Crystal & System & Method & Remark & Result \\
\hline
the aqueous cleavage of the Si-N bond of Si(NH2)3-NHSiH3 (a cluster model of silicon nitride) by two HF & 3 further explicit waters, etchant at 1 mol/L, its parts already together, associative path & r2SCAN-D4/SMD//B3LYP-D4 & this method missed its lab check & free energy of the pre-reaction complex with respect to the isolated reactants at 25 °C -17.0 kJ mol⁻¹; Gibbs free energy of the first transition state (Si-F bond formation) relative to the separated reactants at 25 °C 5.8 kJ mol⁻¹; ΔG for forming the first intermediate, an adduct, from the separate reactants at 25 °C -56.1 kJ mol⁻¹; ΔG‡ of TS2 (2 H transfers) measured from the separated reactants at 25 °C -57.1 kJ mol⁻¹; ΔG of the second intermediate vs. separated reactants (adduct, 25 °C) -85.2 kJ mol⁻¹; ΔG(TS3, Si–F formation) vs. separated reactants at 25 °C -60.4 kJ mol⁻¹ \\
the aqueous cleavage of the Si-H bond of Si(OSiH3)3-H (a cluster model of silicon's native oxide) by water (helped by F⁻) & 3 further explicit waters, etchant at 1 mol/L, associative path & ωB97M-V/SMD//B3LYP-D4 & this method missed its lab check & free energy of the pre-reaction complex with respect to the isolated reactants at 25 °C 40.6 kJ mol⁻¹; ΔG at 25 °C from the separated reactants to the first transition state (Si–O bond formation with hydrogen transfer) 66.5 kJ mol⁻¹; relative Gibbs energy of the intermediate adduct (25 °C, separated reactants taken as zero) 59.7 kJ mol⁻¹; Gibbs free energy of TS2 (Si–H bond cleavage with H transfer) relative to the separated reactants at 25 °C 92.2 kJ mol⁻¹; relative free energy of the product complex (PC) at 25 °C, with the sum of the isolated reactants set to zero -65.7 kJ mol⁻¹ \\
breaking of the silicon-silicon bond in Si(OH)3-SiH3 (a molecular model of silicon) by the OH⁻ ion in water & explicit solvation by 3 further H2O, 1 mol dm⁻³ etchant, by an associative mechanism & r2SCAN-D4/SMD//B3LYP-D4 & this method missed its lab check & free energy of the pre-reaction complex with respect to the isolated reactants at 25 °C -21.6 kJ mol⁻¹; ΔG at 25 °C from the separated reactants to the first transition state (Si–O bond formation with hydrogen transfer) 27.8 kJ mol⁻¹; ΔG for forming the first intermediate, an adduct, from the separate reactants at 25 °C 13.4 kJ mol⁻¹; ΔG‡ of TS2 (Si–Si scission, 25 °C) measured from the separated reactants 21.5 kJ mol⁻¹; Gibbs free energy change at 25 °C from the separated reactants to the second intermediate, with the bond broken and a new group bonded to the central atom -25.6 kJ mol⁻¹; ΔG‡ for H transfer via TS3 measured from the separated reactants at 25 °C -26.6 kJ mol⁻¹ \\
aqueous cleavage of the Si-O bond of Si(SiH3)3-OH (a cluster model of silicon) by F⁻ & explicit solvation by 3 further H2O, 1 mol dm⁻³ etchant, by an associative mechanism & DLPNO-CCSD(T)/CBS//B3LYP-D4 plus ωB97M-V/SMD solvation & this method missed its lab check & free energy of the pre-reaction complex with respect to the isolated reactants at 25 °C 21.7 kJ mol⁻¹; Gibbs free energy of the first transition state (Si-F bond formation) relative to the separated reactants at 25 °C 53.6 kJ mol⁻¹; relative Gibbs energy of the intermediate adduct (25 °C, separated reactants taken as zero) 48.8 kJ mol⁻¹; relative Gibbs energy of TS2 at 25 °C (Si-O cleavage and 2 H transfers, separated reactants set to zero) 92.2 kJ mol⁻¹; relative free energy of the product complex (PC) at 25 °C, with the sum of the isolated reactants set to zero 49.5 kJ mol⁻¹ \\
H3PO4-mediated Si–N bond cleavage in the Si(OH)3-NH2 cluster model of SiN_x in water & explicit solvation by 3 further H2O, 1 mol dm⁻³ etchant, by an associative mechanism & DLPNO-CCSD(T)/CBS//B3LYP-D4 plus ωB97M-V/SMD solvation & this method missed its lab check & free energy of the pre-reaction complex with respect to the isolated reactants at 25 °C 0.9 kJ mol⁻¹; Gibbs free energy of the first transition state (Si-O bond formation) relative to the separated reactants at 25 °C 8.4 kJ mol⁻¹; relative Gibbs energy of the intermediate adduct (25 °C, separated reactants taken as zero) -31.9 kJ mol⁻¹; Gibbs free energy of TS2 (Si–N bond cleavage) relative to the separated reactants at 25 °C -3.0 kJ mol⁻¹; relative free energy of the product complex (PC) at 25 °C, with the sum of the isolated reactants set to zero -64.1 kJ mol⁻¹ \\
Ge-H oxidation of GeH3-H by CH3COOOH(aq) & microsolvated by 3 additional waters, 1 mol/L etchant, concerted oxidation & ωB97M-V/SMD//B3LYP-D4 & this method missed its lab check & free energy of the pre-reaction complex with respect to the isolated reactants at 25 °C 21.3 kJ mol⁻¹; relative free energy of the product complex (PC) at 25 °C, with the sum of the isolated reactants set to zero -340.5 kJ mol⁻¹ \\
hydrolytic cleavage of the Si-O bond in aqueous Si(CH3)2(OH)-OSiH3 (a cluster representing a low-k OSG dielectric) & 3 additional explicit water molecules, pure water, associative mechanism & PBE0-D3(BJ)/SMD//B3LYP-D4 & this method missed its lab check & free energy of the pre-reaction complex with respect to the isolated reactants at 25 °C 13.4 kJ mol⁻¹; relative Gibbs energy of the intermediate adduct (25 °C, separated reactants taken as zero) 124.5 kJ mol⁻¹; relative free energy of the product complex (PC) at 25 °C, with the sum of the isolated reactants set to zero 23.7 kJ mol⁻¹ \\
the aqueous cleavage of the Si-N bond of Si(CH3)(OH)2-NHSiH3 (a cluster model of SiCN) by water (helped by H3PO4) & 3 further explicit waters, etchant at 1 mol/L, associative path & ωB97M-V/SMD//B3LYP-D4 & this method missed its lab check & free energy of the pre-reaction complex with respect to the isolated reactants at 25 °C 16.5 kJ mol⁻¹; Gibbs free energy of the first transition state (Si-O bond formation) relative to the separated reactants at 25 °C 44.4 kJ mol⁻¹; relative Gibbs energy of the intermediate adduct (25 °C, separated reactants taken as zero) 35.5 kJ mol⁻¹; Gibbs energy of the Si–N cleavage/H-transfer transition state TS2 at 25 °C relative to the reactants at infinite separation 36.4 kJ mol⁻¹; relative free energy of the product complex (PC) at 25 °C, with the sum of the isolated reactants set to zero -17.5 kJ mol⁻¹ \\
Ge(SiH3)2F-SiH3 + H2O2 reaction in water (Ge–Si bond oxidation, cluster model of SiGe) & reactants plus 3 explicit H2O, etchant conc. 1 M, multistep oxidative route & r2SCAN-D4/SMD//B3LYP-D4 & this method missed its lab check & free energy of the pre-reaction complex with respect to the isolated reactants at 25 °C 24.0 kJ mol⁻¹; Gibbs free energy of the first transition state (Si-O bond formation and 2 H transfers) relative to the separated reactants at 25 °C 67.8 kJ mol⁻¹; Gibbs free energy of the intermediate (bond intact) relative to the separated reactants at 25 °C 65.8 kJ mol⁻¹; Gibbs energy of the second transition state relative to the separated reactants (Ge-O forms, Ge-Si breaks, O-O breaks and 2 H transfers, 25 °C) 74.0 kJ/mol; relative free energy of the product complex (PC) at 25 °C, with the sum of the isolated reactants set to zero -411.3 kJ mol⁻¹ \\
the aqueous cleavage of the Ge-Si bond of GeH(GeH3)2-SiH3 (a cluster model of SiGe) by OH⁻ & 3 further explicit waters, etchant at 1 mol/L, direct path with no adduct & r2SCAN-D4/SMD//B3LYP-D4 & this method missed its lab check & free energy of the pre-reaction complex with respect to the isolated reactants at 25 °C 32.2 kJ mol⁻¹; intermediate free energy referenced to the free reactants (bond broken, entering group bonded to the centre, 25 °C) 113.4 kJ mol⁻¹; free energy of the hydrogen-transfer transition state TS2 with respect to the isolated reactants at 25 °C 112.2 kJ mol⁻¹; relative free energy of the product complex (PC) at 25 °C, with the sum of the isolated reactants set to zero 30.1 kJ mol⁻¹ \\
Si(NH2)3–NHCH3 + H2O (aqueous Si–N cleavage assisted by H3PO4, SiCN cluster model) & explicit solvation by 3 further H2O, 1 mol dm⁻³ etchant, by an associative mechanism & PBE0-D3(BJ)/SMD//B3LYP-D4 & this method missed its lab check & free energy of the pre-reaction complex with respect to the isolated reactants at 25 °C -37.6 kJ mol⁻¹; Gibbs free energy of the first transition state (Si-O bond formation) relative to the separated reactants at 25 °C -7.0 kJ mol⁻¹; ΔG for forming the first intermediate, an adduct, from the separate reactants at 25 °C -38.0 kJ mol⁻¹; ΔG‡ of TS2 (2 H transfers) measured from the separated reactants at 25 °C -37.3 kJ mol⁻¹; ΔG of the second intermediate vs. separated reactants (adduct, 25 °C) -90.4 kJ mol⁻¹; Gibbs energy ΔG of the Si–N bond-breaking transition state TS3 at 25 °C referenced to infinitely separated reactants -47.5 kJ mol⁻¹ \\
Si-O hydrolysis of Si(OH)3-OGa(OH)2(H2O)(aq) by H2O (Ga silicate cluster) & 3 additional explicit water molecules, pure water, associative mechanism & ωB97M-V/C-PCM//B3LYP-D4 & this method missed its lab check; includes the metal's uptake of water; the metal may hold too few waters; forms with a further bridge, which can be much lower, were left out & free energy of the pre-reaction complex with respect to the isolated reactants at 25 °C -16.3 kJ mol⁻¹; Gibbs free energy of the first transition state (Si-O bond formation) relative to the separated reactants at 25 °C 46.3 kJ mol⁻¹; ΔG for forming the first intermediate, an adduct, from the separate reactants at 25 °C 44.3 kJ mol⁻¹; free energy of the hydrogen-transfer transition state TS2 with respect to the isolated reactants at 25 °C 62.0 kJ mol⁻¹; ΔG of the second intermediate vs. separated reactants (adduct, 25 °C) 36.3 kJ mol⁻¹; Gibbs energy ΔG of the Si–O bond-breaking transition state TS3 at 25 °C referenced to infinitely separated reactants 45.3 kJ mol⁻¹ \\
OH⁻-induced splitting of the Si–N bond of the water-solvated silicon nitride cluster Si(NH2)F2-NH2 & explicit solvation by 3 further H2O, 1 mol dm⁻³ etchant, by an associative mechanism & PBE0-D3(BJ)/SMD//B3LYP-D4 & this method missed its lab check & free energy of the pre-reaction complex with respect to the isolated reactants at 25 °C 31.1 kJ mol⁻¹; ΔG at 25 °C from the separated reactants to the first transition state (Si–O bond formation with hydrogen transfer) 43.9 kJ mol⁻¹; ΔG for forming the first intermediate, an adduct, from the separate reactants at 25 °C -33.8 kJ mol⁻¹; free energy of the hydrogen-transfer transition state TS2 with respect to the isolated reactants at 25 °C -15.5 kJ mol⁻¹; ΔG of the second intermediate vs. separated reactants (adduct, 25 °C) -22.3 kJ mol⁻¹; G(TS3, Si-N breaking + H transfer) − G(separated reactants) at 25 °C -10.2 kJ mol⁻¹ \\
aqueous-phase reaction of SiH(OSiH3)2–OSiH3 (HSQ cluster model) with HF plus H3O⁺ that breaks the Si–O bond & extra explicit H2O: 3, etchant: 1 mol/L, preassociated, mechanism: associative & r2SCAN-D4/SMD//B3LYP-D4 & this method missed its lab check & free energy of the pre-reaction complex with respect to the isolated reactants at 25 °C 37.4 kJ mol⁻¹; Gibbs free energy of the first transition state (Si-F bond formation and 3 H transfers) relative to the separated reactants at 25 °C 74.7 kJ mol⁻¹; ΔG for forming the first intermediate, an adduct, from the separate reactants at 25 °C 55.1 kJ mol⁻¹; ΔG of the second intermediate vs. separated reactants (adduct, 25 °C) 56.3 kJ mol⁻¹; relative free energy of the product complex (PC) at 25 °C, with the sum of the isolated reactants set to zero 27.7 kJ mol⁻¹ \\
aqueous cleavage of the Hf-O bond of Hf(OH)3-OHf(OH)3 (a cluster model of HfO2) by oxalic acid & 3 added explicit waters, c(etchant) = 1 mol/L, via initial addition of the new group to the metal & PBE0-D3(BJ)/SMD//B3LYP-D4 & this method missed its lab check; includes the metal's uptake of water; the metal may hold too few waters; forms with a further bridge, which can be much lower, were left out & free energy of the pre-reaction complex with respect to the isolated reactants at 25 °C -91.9 kJ mol⁻¹; Gibbs free energy of the first transition state (Hf-O bond formation) relative to the separated reactants at 25 °C -75.0 kJ mol⁻¹; G_rel of the 1st intermediate (intact bond, new metal-bound group other than H2O, T = 25 °C, referenced to separated reactants) -106.9 kJ mol⁻¹; free energy of the second transition state (formation of the Hf–O bond) relative to the isolated reactants at 25 °C -76.1 kJ mol⁻¹; Gibbs free energy of the second intermediate (bond intact, new non-water ligand on the metal) relative to the separated reactants at 25 °C -134.7 kJ mol⁻¹; relative free energy of the product complex (PC) at 25 °C, with the sum of the isolated reactants set to zero -116.8 kJ mol⁻¹ \\
HF2⁻-induced splitting of the Si–N bond of the water-solvated silicon nitride cluster Si(NH2)3-NHSiF3 & explicit solvation by 3 further H2O, 1 mol dm⁻³ etchant, by an associative mechanism & LC-ωPBE-D3(BJ)/SMD//B3LYP-D4 & this method missed its lab check & free energy of the pre-reaction complex with respect to the isolated reactants at 25 °C 24.5 kJ mol⁻¹; Gibbs free energy of the first transition state (Si-F bond formation) relative to the separated reactants at 25 °C 46.5 kJ mol⁻¹; ΔG for forming the first intermediate, an adduct, from the separate reactants at 25 °C -27.1 kJ mol⁻¹; ΔG‡ of TS2 (2 H transfers) measured from the separated reactants at 25 °C 43.5 kJ mol⁻¹; ΔG of the second intermediate vs. separated reactants (adduct, 25 °C) 48.4 kJ mol⁻¹; relative free energy of the product complex (PC) at 25 °C, with the sum of the isolated reactants set to zero -1.4 kJ mol⁻¹ \\
H2SO4-mediated Si–N bond cleavage in the Si(NH2)2F-NHSiH3 cluster model of SiN_x in water & extra explicit H2O: 3, etchant: 1 mol/L, preassociated, mechanism: associative & ωB97M-V/SMD//B3LYP-D4 & this method missed its lab check & free energy of the pre-reaction complex with respect to the isolated reactants at 25 °C -15.2 kJ mol⁻¹; Gibbs free energy of the first transition state (Si-O bond formation) relative to the separated reactants at 25 °C -3.3 kJ mol⁻¹; ΔG for forming the first intermediate, an adduct, from the separate reactants at 25 °C -27.6 kJ mol⁻¹; ΔG of the second intermediate vs. separated reactants (adduct, 25 °C) -39.9 kJ mol⁻¹; Gibbs energy ΔG at 25 °C of the third intermediate (an adduct) referenced to infinitely separated reactants -83.5 kJ mol⁻¹; Gibbs free energy of TS4 (Si–O bond formation) relative to the separated reactants at 25 °C -56.0 kJ mol⁻¹ \\
Si-Cl cleavage by OH⁻(aq) in SiCl(OH)2-Cl & 3 more waters included explicitly, 1 mol dm⁻³ etchant, proceeds directly with no adduct & ωB97M-V/SMD//B3LYP-D4 & this method missed its lab check & free energy of the pre-reaction complex with respect to the isolated reactants at 25 °C -41.5 kJ mol⁻¹; ΔG(TS) vs. isolated reactants at 25 °C (Si–O formation, Si–Cl scission, 3 H transfers) 5.7 kJ mol⁻¹; relative free energy of the product complex (PC) at 25 °C, with the sum of the isolated reactants set to zero -130.8 kJ mol⁻¹ \\
the aqueous cleavage of the Ti-O bond of Ti(OH)2F-OTi(OH)3 (a cluster model of TiO2) by H2O2 (keeping its O-O bond) & 3 further explicit waters, etchant at 1 mol/L, a path on which the metal first binds the new group & LC-ωPBE-D3(BJ)/SMD//B3LYP-D4 & this method missed its lab check; includes the metal's uptake of water; the metal may hold too few waters; forms with a further bridge, which can be much lower, were left out & free energy of the pre-reaction complex with respect to the isolated reactants at 25 °C 11.6 kJ mol⁻¹; Gibbs free energy of the first transition state (Ti-O bond formation) relative to the separated reactants at 25 °C 19.3 kJ mol⁻¹; G_rel of the 1st intermediate (intact bond, new metal-bound group other than H2O, T = 25 °C, referenced to separated reactants) 8.3 kJ mol⁻¹; free energy of the hydrogen-transfer transition state TS2 with respect to the isolated reactants at 25 °C 18.7 kJ mol⁻¹; Gibbs free energy of the second intermediate (bond intact, new non-water ligand on the metal) relative to the separated reactants at 25 °C 8.2 kJ mol⁻¹; Gibbs free energy of the third intermediate (bond intact, new non-water ligand on the metal) relative to the separated reactants at 25 °C -44.3 kJ mol⁻¹ \\
the aqueous cleavage of the Si-Ge bond of Si(OSiH3)2(GeH3)-GeH3 (a cluster model of SiGe under its native oxide) by HF2⁻ & 3 further explicit waters, etchant at 1 mol/L, associative path & ωB97M-V/SMD//B3LYP-D4 & this method missed its lab check & free energy of the pre-reaction complex with respect to the isolated reactants at 25 °C 31.4 kJ mol⁻¹; Gibbs free energy of the first transition state (Si-F bond formation) relative to the separated reactants at 25 °C 43.9 kJ mol⁻¹; ΔG for forming the first intermediate, an adduct, from the separate reactants at 25 °C 30.0 kJ mol⁻¹; Gibbs free energy of TS2 (Si–Ge bond cleavage) relative to the separated reactants at 25 °C 42.1 kJ mol⁻¹; Gibbs free energy change at 25 °C from the separated reactants to the second intermediate, with the bond broken and a new group bonded to the central atom 18.9 kJ mol⁻¹; ΔG‡ for H transfer via TS3 measured from the separated reactants at 25 °C 49.0 kJ mol⁻¹ \\
the aqueous cleavage of the Si-N bond of Si(NH2)(OH)2-NHSiH3 (a cluster model of silicon nitride) by HF2⁻ & 3 further explicit waters, etchant at 1 mol/L, associative path & LC-ωPBE-D3(BJ)/SMD//B3LYP-D4 & this method missed its lab check & free energy of the pre-reaction complex with respect to the isolated reactants at 25 °C 6.7 kJ mol⁻¹; Gibbs free energy of the first transition state (Si-F bond formation) relative to the separated reactants at 25 °C 31.4 kJ mol⁻¹; ΔG for forming the first intermediate, an adduct, from the separate reactants at 25 °C -28.0 kJ mol⁻¹; ΔG of the second intermediate vs. separated reactants (adduct, 25 °C) 29.9 kJ mol⁻¹; Gibbs energy ΔG at 25 °C of the third intermediate (an adduct) referenced to infinitely separated reactants 10.2 kJ mol⁻¹; Gibbs free energy change at 25 °C on going from the separated reactants to transition state 4 (breaking of the Si-N bond) 22.3 kJ mol⁻¹ \\
the aqueous cleavage of the Si-Si bond of Si(SiH3)2(OH)-SiH3 (a cluster model of silicon) by water (helped by HF) & 3 further explicit waters, etchant at 1 mol/L, associative path & LC-ωPBE-D3(BJ)/SMD//B3LYP-D4 & this method missed its lab check & free energy of the pre-reaction complex with respect to the isolated reactants at 25 °C 22.0 kJ mol⁻¹; ΔG at 25 °C from the separated reactants to the first transition state (Si–O bond formation with hydrogen transfer) 109.2 kJ mol⁻¹; relative Gibbs energy of the intermediate adduct (25 °C, separated reactants taken as zero) 105.3 kJ mol⁻¹; G(TS2) − G(separated reactants) for Si–Si breaking with 2 H transfers at 25 °C 140.8 kJ mol⁻¹; relative free energy of the product complex (PC) at 25 °C, with the sum of the isolated reactants set to zero -47.0 kJ mol⁻¹ \\
aqueous-phase oxidation of SiH3-H at the Si-H bond by the HO2⁻ anion & reactants plus 3 explicit H2O, etchant conc. 1 M, multistep oxidative route & ωB97M-V/SMD//B3LYP-D4 & this method missed its lab check & free energy of the pre-reaction complex with respect to the isolated reactants at 25 °C 14.4 kJ mol⁻¹; Gibbs free energy of the first transition state (Si-O bond formation) relative to the separated reactants at 25 °C 33.1 kJ mol⁻¹; relative Gibbs energy of the intermediate adduct (25 °C, separated reactants taken as zero) 19.8 kJ mol⁻¹; second transition-state free energy at 25 °C for oxygen–hydrogen bond formation with hydrogen transfer and cleavage of the Si–H and O–O bonds, referenced to infinitely separated reactants 82.4 kJ mol⁻¹; relative free energy of the product complex (PC) at 25 °C, with the sum of the isolated reactants set to zero -420.0 kJ mol⁻¹ \\
breaking of the Ga–N bond in the GaN model compound Ga(OH)2(H2O)-NHGa(OH)2(H2O) by the HO2⁻ ion (its O–O bond remaining unbroken) under aqueous conditions & 3 added explicit waters, c(etchant) = 1 mol/L, via initial addition of the new group to the metal & r2SCAN-D4/SMD//B3LYP-D4 & this method missed its lab check; includes the metal's uptake of water; the metal may hold too few waters; forms with a further bridge, which can be much lower, were left out & free energy of the pre-reaction complex with respect to the isolated reactants at 25 °C -56.1 kJ mol⁻¹; ΔG at 25 °C from the separated reactants to the first transition state (Ga–O bond formation with hydrogen transfer) -27.3 kJ mol⁻¹; ΔG(INT) relative to isolated reactants (bond unbroken, new metal-bound group other than H₂O, T = 25 °C) -51.6 kJ mol⁻¹; Gibbs free energy of TS2 (Ga–N bond cleavage) relative to the separated reactants at 25 °C 9.8 kJ mol⁻¹; relative free energy of the product complex (PC) at 25 °C, with the sum of the isolated reactants set to zero -61.8 kJ mol⁻¹ \\
Si etch reaction in which OH⁻(aq) accompanied by N(CH3)4⁺(aq) cleaves the Si-Si bond of the model cluster Si(SiH3)(OH)2-SiH3 & extra explicit H2O: 3, etchant: 1 mol/L, preassociated, mechanism: associative & r2SCAN-D4/SMD//B3LYP-D4 & this method missed its lab check & free energy of the pre-reaction complex with respect to the isolated reactants at 25 °C -30.7 kJ mol⁻¹; Gibbs free energy of the first transition state (Si-O bond formation) relative to the separated reactants at 25 °C 27.1 kJ mol⁻¹; ΔG for forming the first intermediate, an adduct, from the separate reactants at 25 °C 8.4 kJ mol⁻¹; Gibbs free energy change at 25 °C from the separated reactants to the second intermediate, with the bond broken and a new group bonded to the central atom -22.7 kJ mol⁻¹; ΔG‡ for H transfer via TS3 measured from the separated reactants at 25 °C -30.5 kJ mol⁻¹; relative free energy of the product complex (PC) at 25 °C, with the sum of the isolated reactants set to zero -123.9 kJ mol⁻¹ \\
etch reaction of GeH2(GeH3)-GeH3 with N(CH3)4⁺/OH⁻ (germanium cluster model, Ge-Ge bond breaking, aqueous) & 3 extra explicit H2O, [preassociated etchant] = 1 M, direct route, no adduct & r2SCAN-D4/SMD//B3LYP-D4 & this method missed its lab check & free energy of the pre-reaction complex with respect to the isolated reactants at 25 °C 23.7 kJ mol⁻¹; intermediate free energy referenced to the free reactants (bond broken, entering group bonded to the centre, 25 °C) 81.0 kJ mol⁻¹; free energy of the hydrogen-transfer transition state TS2 with respect to the isolated reactants at 25 °C 89.3 kJ mol⁻¹; relative free energy of the product complex (PC) at 25 °C, with the sum of the isolated reactants set to zero 34.2 kJ mol⁻¹ \\
HF2⁻-mediated B–O bond scission in the B2O3 model cluster B(OH)2-OB(OH)2 in water & explicit solvation by 3 further H2O, 1 mol dm⁻³ etchant, by an associative mechanism & ωB97M-V/SMD//B3LYP-D4 & this method missed its lab check & free energy of the pre-reaction complex with respect to the isolated reactants at 25 °C 7.3 kJ mol⁻¹; ΔG at 25 °C from the separated reactants to the first transition state (B–F bond formation with hydrogen transfer) 47.2 kJ mol⁻¹; relative Gibbs energy of the intermediate adduct (25 °C, separated reactants taken as zero) 11.0 kJ mol⁻¹; Gibbs energy of the B–O cleavage/H-transfer transition state TS2 at 25 °C relative to the reactants at infinite separation 38.8 kJ mol⁻¹; relative free energy of the product complex (PC) at 25 °C, with the sum of the isolated reactants set to zero -10.5 kJ mol⁻¹ \\
SiH2(OH)-GeH3 + H2O2 reaction in water (Si–Ge bond oxidation, cluster model of SiGe) & reactants plus 3 explicit H2O, etchant conc. 1 M, multistep oxidative route & ωB97M-V/C-PCM//B3LYP-D4 & this method missed its lab check & free energy of the pre-reaction complex with respect to the isolated reactants at 25 °C 26.2 kJ mol⁻¹; ΔG for forming the first intermediate, an adduct, from the separate reactants at 25 °C 88.3 kJ mol⁻¹; ΔG of the second intermediate vs. separated reactants (adduct, 25 °C) 35.0 kJ mol⁻¹; Gibbs energy of the third transition state relative to the separated reactants (Ge-O forms, Si-Ge breaks, O-O breaks and H transfer, 25 °C) 84.0 kJ/mol; relative free energy of the product complex (PC) at 25 °C, with the sum of the isolated reactants set to zero -440.9 kJ mol⁻¹ \\
Si-O cleavage by H3PO4(aq) in Si(SiH3)3-OH (cluster model of Si) & 3 more waters included explicitly, 1 mol dm⁻³ etchant, proceeds directly with no adduct & ωB97M-V/C-PCM//B3LYP-D4 & this method missed its lab check & free energy of the pre-reaction complex with respect to the isolated reactants at 25 °C 20.3 kJ mol⁻¹; Gibbs energy of the transition state relative to the separated reactants (Si-O forms, Si-O breaks and H transfer, 25 °C) 62.6 kJ/mol; relative free energy of the product complex (PC) at 25 °C, with the sum of the isolated reactants set to zero 5.6 kJ mol⁻¹ \\
the aqueous cleavage of the Si-Br bond of SiH2(SiH3)-Br (a cluster model of silicon after a halogen's etch) by water & 3 further explicit waters, in pure water, associative path & PBE0-D3(BJ)/SMD//B3LYP-D4 & this method missed its lab check & free energy of the pre-reaction complex with respect to the isolated reactants at 25 °C 22.9 kJ mol⁻¹; relative Gibbs energy of the intermediate adduct (25 °C, separated reactants taken as zero) 9.6 kJ mol⁻¹; relative free energy of the product complex (PC) at 25 °C, with the sum of the isolated reactants set to zero -15.7 kJ mol⁻¹ \\
aqueous cleavage of the B-N bond of B(OH)2-NHB(NH2)2 (a cluster model of boron nitride) by acid hydrolysis with H3O⁺ & explicit solvation by 3 further H2O, 1 mol dm⁻³ etchant, by an associative mechanism & ωB97M-V/SMD//B3LYP-D4 & this method missed its lab check & free energy of the pre-reaction complex with respect to the isolated reactants at 25 °C -9.7 kJ mol⁻¹; Gibbs free energy of the first transition state (B-O bond formation) relative to the separated reactants at 25 °C 34.2 kJ mol⁻¹; ΔG for forming the first intermediate, an adduct, from the separate reactants at 25 °C 14.7 kJ mol⁻¹; free energy of the hydrogen-transfer transition state TS2 with respect to the isolated reactants at 25 °C 20.9 kJ mol⁻¹; ΔG of the second intermediate vs. separated reactants (adduct, 25 °C) 15.6 kJ mol⁻¹; relative free energy of the product complex (PC) at 25 °C, with the sum of the isolated reactants set to zero -32.2 kJ mol⁻¹ \\
Ge(GeH3)2F-GeH3 + CH3COOOH reaction (aqueous Ge-Ge oxidation, cluster model of Ge) & microsolvated by 3 additional waters, 1 mol/L etchant, concerted oxidation & PBE0-D3(BJ)/SMD//B3LYP-D4 & this method missed its lab check & free energy of the pre-reaction complex with respect to the isolated reactants at 25 °C 22.4 kJ mol⁻¹; Gibbs energy of the transition state relative to the separated reactants (3 Ge-O bonds form, Ge-Ge breaks, O-O breaks and H transfer, 25 °C) 114.4 kJ/mol; relative free energy of the product complex (PC) at 25 °C, with the sum of the isolated reactants set to zero -338.2 kJ mol⁻¹ \\